SnPb3O8 in Pm by SCAN → near-Fermi-level density of states (DOS, window half-width ≈ 0.4 eV) 0.435 states/eV per atom
Fe3Ge in Pm-3m, Sc substituting for Fe, 1 in 24 by DFT-r2SCAN → near-Fermi-level density of states (DOS, window half-width ≈ 0.4 eV) 0.510 states/eV per atom, spin polarization ratio near the Fermi energy -7.55 %, total spin moment per cell 58.94 Bohr magnetons, max. atomic spin moment ms 2.798 Bohr magnetons
NiTa2V3 in R-3m, point defect Nb_Ta, substitution level 1/8 by BEEF-vdW → near-Fermi-level density of states (DOS, window half-width ≈ 0.4 eV) 1.147 states/eV per atom
CZn in P63/mmc, point defect Ga_Zn, 25% Ga-doped by rVV10 → near-Fermi-level density of states (DOS, window half-width ≈ 0.4 eV) 0.172 states/eV per atom
Ti2Pt2SSe7 in P3m1 by rVV10 → near-Fermi-level density of states (DOS, window half-width ≈ 0.4 eV) 0.410 states/eV per atom
Zr3Fe2Cu2P4 in P-3m1, Hf substituting for Zr (next to 6 Cu and 6 P), 1 in 9 by SOGGA11 → near-Fermi-level density of states (DOS, window half-width ≈ 0.4 eV) 0.577 states/eV per atom
AsLuPt in P63/mmc by LAK → near-Fermi-level density of states (DOS, window half-width ≈ 0.4 eV) 0.217 states/eV per atom
Ta2WN3 in P-6m2, neutral W vacancy, 24-atom cell by DFT-HSE06 → near-Fermi-level density of states (DOS, window half-width ≈ 0.4 eV) 0.178 states/eV per atom
AgZr4 in I4/mmm, point defect Zr_i^×, 25-site supercell by DFT-PBEsol → near-Fermi-level density of states (DOS, window half-width ≈ 0.4 eV) 1.029 states/eV per atom
Hf3N8Sc4Ta in R-3m, point defect P_N (next to 3 Hf and 3 Sc), substitution level 1/16 by DFT-r2SCAN → near-Fermi-level density of states (DOS, window half-width ≈ 0.4 eV) 0.256 states/eV per atom
HfSeTe7Zr3 in Pm by DFT (LDA) → near-Fermi-level density of states (DOS, window half-width ≈ 0.4 eV) 0.305 states/eV per atom
C3NbTaW2 in R3m, point defect V_Ta^×, 28-site supercell by r2SCAN+SOC → near-Fermi-level density of states (DOS, window half-width ≈ 0.4 eV) 0.362 states/eV per atom
Ti3TaSn2 in P-3m1, neutral Ta vacancy, 54-atom cell by DFT-HSE06 → near-Fermi-level density of states (DOS, window half-width ≈ 0.4 eV) 0.543 states/eV per atom
AlTi2Zn in P4/mmm, point defect Al_Zn^×, 32-site supercell by DFT-r2SCAN → near-Fermi-level density of states (DOS, window half-width ≈ 0.4 eV) 0.867 states/eV per atom
Ru4Ag2CuNi5 in Cm by DFT-PBEsol → near-Fermi-level density of states (DOS, window half-width ≈ 0.4 eV) 1.449 states/eV per atom, spin polarization ratio near the Fermi energy -3.48 %, max. atomic spin moment ms 0.510 Bohr magnetons, enthalpy of mixing ΔH_mix from the Amm2 end members Ru2AgCu3 and Ru2AgNi3 6.364 meV/atom
Se5Te3Ti2Zr2 in P1, point defect As_Te (site 2 of 3), substitution level 1/9 by HSE06+D3(BJ) → near-Fermi-level density of states (DOS, window half-width ≈ 0.4 eV) 0.136 states/eV per atom